[r2SCAN+rVV10] isolated slab with 6 metal-atom layers built from bulk P21/c ZrO2 in the (010) orientation, both surfaces substituted, each with 1 × (3 O → 2 N) per 27 Å² (remark: not checked against measurements; the k-mesh can miss a band edge): VBM depth below the mean vacuum level of the two faces = 7.19 eV, electron affinity referenced to the mean vacuum level of the two surfaces = 4.25 eV, computed band gap Eg (counting any surface states) = 2.95 eV
[HSE06 hybrid DFT] beta-silicon nitride, B–O defect pair (B(Si)–O(i)), minimum-energy configuration at every charge state (remark: not checked against measurements): formation energy change ΔE_form at the VBM for defect charge -1 and a -1.5% hydrostatic change in cell volume = -124 meV, formation energy change ΔE_form at the VBM for defect charge -1 and a +1.5% hydrostatic change in cell volume = 114 meV, strain-induced shift in formation energy under -2% in-plane biaxial strain on (001), q = -1, EF = E_VBM = -337 meV, strain-induced shift in formation energy under +2% in-plane biaxial strain on (001), q = -1, EF = E_VBM = 263 meV, change in defect formation energy at -1% strain under uniaxial stress along [100] for charge state -1, most favorable orientation, Fermi level at the VBM = -87 meV, change in defect formation energy at +1% strain under uniaxial stress along [100] for charge state -1, most favorable orientation, Fermi level at the VBM = -12 meV
[LAK + Landauer transport] Σ37 (750)[001] symmetric tilt grain boundary in bcc Nb (remark: the same calculation in r2SCAN missed its lab check): area-specific resistance = 0.497 fΩ m², average probability of electron reflection = 48.0 %, ballistic Landauer conductance per unit area = 0.9645 ×10¹⁵ S/m²
[rev-vdW-DF2] Ni(cyclo[CCHCHCHCH]) adsorbed on Ni/Si-terminated NiSi(010) (axes b < a < c): minimum adsorbate–surface Ni–Si distance = 2.18 Å, shortest nickel-nickel bond from adsorbate to surface = 2.41 Å, minimum adsorbate–surface C–Si distance = 1.88 Å, longest Ni–C bond in the adsorbed species = 2.21 Å, length of the longest C-C bond within the adsorbed species = 1.52 Å
[r2SCAN with HSE06 band edges] 3C-silicon carbide, substitutional Cu on the Si site (Cu(Si)) (remark: a further charge may be stable; this method missed its lab check): highest stable charge state = 0.00 e
[optB88-vdW//rev-vdW-DF2] MoO2F2* + Zn* -> MoO2F* + ZnF* on Mo (110) (remark: this method puts whole depositions too far uphill): ΔrE for separately adsorbed species = 0.04 eV
[r2SCAN+rVV10 on rescaled rev-vdW-DF2 geometries] substitutional In at a lattice site 4.6 Å below the stepped Ir(211) surface (remark: the same calculation in rev-vdW-DF2 missed its lab check on pure metals): substitution energy of In for Ir (In referenced to gas-phase InH3 minus 3/2 H2, Ir to solid Ir) = -1.45 eV
[PBE0-D3(BJ)//ωB97X-D3(BJ)] TaOF + O⁺ + 2e⁻ channel in the electron ionization of gas-phase TaO2F (remark: not checked against measurements): 0 K thermochemical threshold energy = 20.51 eV
[RPBE//r2SCAN+rVV10] Si(100)-(2×1), with one Cl on each dimer atom, etch step (*Ge)2SiCl2 → the surface without it + SiCl2(g) (SiCl2 leaving; once the site has reacted with 1 Cl2; Ge in place of three of the site's Si neighbours), 1.18 nm² cell (remark: not checked against measurements; includes the strain of a crowded layer): ΔE_rxn (to adsorbed products) = -0.43 eV
[optB88-vdW//rev-vdW-DF2] reaction of adsorbed Ti(CH3) with adsorbed H to give adsorbed Ti and adsorbed CH4 on the Al-terminated (110) surface of Al3Ti (remark: the same calculation in rev-vdW-DF2 missed its lab check; the saddle is only one stage's, and another may be higher; DFT didn't follow the whole path): ΔE‡ from the separately adsorbed reactants = 0.44 eV
[CCSD(T)//ωB97X-D3(BJ)] the gas-phase dissociative electron attachment e⁻ + AsOF2 → AsOF + F⁻ (remark: not checked against measurements): 0 K thermochemical threshold energy = -0.98 eV
[r2SCAN+rVV10] polar o-phase (Pca21) HfO2 (111) film with 5 layers of metal ions and vacuum on both sides, polarization along c, 1 OH⁻ adsorbed on the positive surface and 1 H⁺ on the negative surface per 45 Å² cell (remark: not checked against measurements): cation-plane spacing d(1–2), numbered inwards from the face at the positive end of the polarisation = 2.949 Å, cation-plane spacing d(2–3), numbered inwards from the face at the positive end of the polarisation = 2.932 Å, cation-plane spacing d(3–4), numbered inwards from the face at the positive end of the polarisation = 2.941 Å, cation-plane spacing d(4–5), numbered inwards from the face at the positive end of the polarisation = 2.926 Å
[r2SCAN-D4//ωB97X-D3(BJ)] gas-phase dissociative electron attachment e⁻ + Ru(CO)3(NMe3) → Ru(CO)3⁻ + NMe3 (remark: not checked against measurements): 0 K thermochemical threshold energy = -0.35 eV
[r2SCAN meta-GGA] Sn on Ta's site in amorphous Ta36Si14N50, mean over sites (remark: not checked against measurements; a learned potential made the glass; some hops don't start from their lowest state; some hops end in hardly any well; the glass settled further at some sites; only 1 site gave a value; sites were chosen for an easy hop of the host's atom): vacancy exchange barrier with a neighboring Ta vacancy = 0.30 eV, excess activation energy of vacancy-mediated hopping over Ta's own (hop barrier difference less vacancy binding) = -1.56 eV
[RPBE//rev-vdW-DF2] the reaction Si3H8* → SiH3SiH2SiH2* + H* on Si-terminated Mo5Si3(110) (remark: it probably has a faster way to split; no saddle, as the path falls straight to the products; a reactant or product has no intact minimum; further bonds break past the saddle): highest energy on the proposed pathway, relative to the vapour-phase reactant = -0.59 eV
[r2SCAN on r2SCAN+rVV10 geometries] amorphous SiBCN with 8% H (modelled as Si28B24N54C8H10), reaction B-N + H2O → B-OH + H-N of one molecule with one B-N bond, at one 1.46 Å bond picked for a low transition state, with the attacked B bonded to 2 N and 1 C, and the leaving N to 1 B and 2 Si at angles of 109° and 114° to the bond (remark: not checked against measurements; the glass is a bond-switching model; this glass's gap and easiest reactions may be those of defects): encounter complex energy relative to the infinitely separated molecule and glass = -0.55 eV
[HSE06 hybrid DFT] corundum (aluminum oxide), substitutional Ir on the Al site (Ir(Al)) (remark: this charge state isn't settled): minimum Ir–O interatomic distance in charge state 0 = 2.02 Å, iridium displacement from the lattice site in the 0 charge state = 0.08 Å, minimum Ir–O interatomic distance in charge state -1 = 2.03 Å, iridium displacement from the lattice site in the -1 charge state = 0.04 Å, minimum Ir–O interatomic distance in charge state -4 = 1.94 Å, iridium displacement from the lattice site in the -4 charge state = 0.99 Å
[ωB97X-D3(BJ)] gaseous SnCl2(OMe2), name: dichloro(dimethyl ether)tin: ZPE = 2.305 eV
[r2SCAN meta-GGA] amorphous InGaZnO4 of low density (4.75 g/cm³), In atom (with a share of the trapped electrons; neighbours O at 2.08, 2.19 and 2.24 Å; nearest metal Zn at 2.59 Å; 1.79 Å from the defect) at an O vacancy (charge 0; the missing O was bonded to 2 In and 1 Zn; nearest metals In at 1.8 Å, Zn at 2.2 Å, In at 2.5 Å, Ga at 3.3 Å and In at 3.6 Å) (remark: not checked against measurements; a learned potential made the glass; includes a lasting rearrangement of the glass; with the core hole its sign may differ): initial-state In 1s core-level shift (CLS) from the mean In binding energy in the defect-free film = 0.43 eV, initial-state contribution to the In 1s binding energy shift, referenced to the same atom with no defect present = 0.61 eV
[RPBE//r2SCAN+rVV10] amorphous HfOF2 model, reaction Hf* + 4 F* + 4 HCl(g) → Hf vacancy + HfCl4(g) + 4 HF(g) at a top Hf atom (originally bonded to 6 F), in-plane supercell area: 1.39 nm2 (remark: r2SCAN+rVV10 missed its lab check on which materials etch; one site of one small amorphous model): net reaction energy per atom removed = 1.66 eV
[a mean-field microkinetic model on RPBE//rev-vdW-DF2 (worse than guessing on published processes)] Ti(N(CH3)2)4/SiH3N(CH3)2 thermal ALD process for TiSi2 on Si-terminated TiSi2(111) (C54 phase), doses: 10 Pa for 2 s then 100 Pa for 10 s, with 5 s purges (remark: this model missed its lab check; growth from the precursor alone may be false; the model has no sink for the precursor's carbon, so any that stays limits growth; saturation is unsure, as dense layers rebuild the surface; no growth of TiSi2; that may be false, as this functional puts deposition too far uphill): net Si gain per ALD cycle at a substrate temperature of 200 °C = 0.00 atoms/nm², net Ti gain per ALD cycle at a substrate temperature of 200 °C = 0.00 atoms/nm², net Si gain per ALD cycle at a substrate temperature of 300 °C = 0.00 atoms/nm², net Ti gain per ALD cycle at a substrate temperature of 300 °C = 0.00 atoms/nm², net Si gain per ALD cycle at a substrate temperature of 400 °C = 0.00 atoms/nm², net Ti gain per ALD cycle at a substrate temperature of 400 °C = 0.00 atoms/nm²
[r2SCAN-D4//PBE0-D3(BJ)] the gas-phase reaction NbI5 + H2O → NbI4(OH) + HI (remark: not checked against measurements): enthalpy change of the reaction at 298 K = -3.7 kJ/mol
[r2SCAN-D4/SMD//B3LYP-D4 with 12 explicit outer waters] loss of H⁺ from the neutral complex [VOF3(H2O)2] to give [VOF3(OH)(H2O)]⁻ in water (remark: the same calculation in ωB97M-V/SMD missed its lab check; the method's mean absolute error on like measurements is 2.6 log units): dissociation constant (pKa, 25 °C) = 1.0
[HSE06 hybrid DFT] cubic Y2O3 (Ia-3), Zr on Y's site, on the 8a site with 6 O neighbours at a mean 2.28 Å (remark: a lower state may be missing; the carriers may be the host's own; a charge may not be stable; a further charge may be stable; this method missed its lab check): q_min (lowest stable charge state) = -1 e
[HSE06-D3(BJ)//r2SCAN+rVV10] OH-covered wurtzite CoO(0001) (5.7 bridging OH/nm²) as a model for the native oxide on Co, reaction [C6H6N]* + Ru(EtCp)2 → EtCp* + [C6H6N]Ru(EtCp) (Ru(EtCp)2 = bis(ethylcyclopentadienyl)ruthenium) at a full inhibitor layer of aniline (bound by aniline + OH* → C6H6N* + H2O; 3.6 per nm²), less one molecule per cell,, 1.40 nm² periodic slab model (remark: not checked against measurements): net reaction energy with reactants and products at infinite separation = 3.29 eV
[HISS] O-site N dopant in amorphous InGaZnO (In/Ga/Zn = 2/3/1), O site originally coordinated by two Ga at 1.95 and 2.12 Å and two In at 2.13 and 2.30 Å (remark: a learned potential made the glass; not checked against measurements, and a related check on crystals missed; a single hole may be bound too weakly; one site in one model): Ec − ε(0/1+) = 1.50 eV, Ec − ε(1−/0) = 1.48 eV, ε(0/1+) − Ev = 1.97 eV, ε(1−/0) − Ev = 1.99 eV
[r2SCAN+rVV10] pseudomorphic W on Pt(100): ε = (a∥ − a0)/a0, with a0 from the film's own bcc (100) = -12.2 %, coherency strain relative to fcc (100) with the same volume per atom (tensile positive) = -1.4 %
[PBE0-D3(BJ)//ωB97X-D3(BJ)] gas-phase ion-pair formation e⁻ + ScHEt2 → ScEt2⁺ (rearranged) + H⁻ + e⁻ (remark: not checked against measurements): 0 K thermochemical threshold energy = 7.76 eV
[r2SCAN+rVV10] Q³ α-cristobalite SiO2(101) surface (4.9 SiOH nm⁻²), band of the O-C stretch of CH3 bonded to O (mixed with the skeletal bend at Si bonded to C and three O; 2 modes per cell) at the reacting site after the step O-H* + Si(nPr)(OMe)3 → O-Si(nPr)(OMe)2* + MeOH, slab model with a cell area of 1.6 nm² (remark: not checked against measurements; the product may have lower forms): surface-normal component of the infrared intensity per cell = 190 km/mol
[HSE06 hybrid DFT] CuAu-I ordered In0.5Ga0.5As, substitutional Si on the In site (Si(In)), ordered alloy, lowest-energy configuration for each charge state (remark: not checked against measurements): Ω_rel for q = +1 with EF at the valence-band maximum = -13.6 Å3, defect relaxation volume in charge state +1 at EF = E_CBM = 3.1 Å3, strain derivative of the defect formation energy, dE_f/dε, for biaxial tension in the (001) plane, q = +1, EF at the VBM = 6 meV/%, change in formation energy per unit tensile strain under uniaxial stress along [100] of the tetragonal cell, charge state +1, Fermi level at the valence band maximum = 3 meV/%
[HSE06 on r2SCAN geometries] a-In-Ga-O (cation ratio In:Ga = 2:1), In atom (with a share of the trapped electrons; neighbours O at 2.08, 2.12 and 2.22 Å; nearest metal In at 2.79 Å; 1.71 Å from the defect) at an O vacancy (charge 0; the missing O was bonded to 3 In and 1 Ga; nearest metals In at 1.7 Å, In at 2.0 Å, Ga at 2.2 Å, In at 2.7 Å and Ga at 3.3 Å) (remark: such values missed their lab check, which had only other elements; a learned potential made the glass; includes a lasting rearrangement of the glass; the sign means little, as η is near 1): ¹¹⁵In quadrupolar coupling constant C_Q = 313 MHz, η (EFG) = 0.87
[r2SCAN+rVV10 on rescaled rev-vdW-DF2 geometries] Ta substituting for one Si atom 4.2 Å beneath the Ru/Si-terminated (110) surface of CsCl-type RuSi (remark: the same calculation in rev-vdW-DF2 missed its lab check on pure metals): substitutional energy of Ta at the Si site (μ_Ta and μ_Si from the pure solids) = 0.43 eV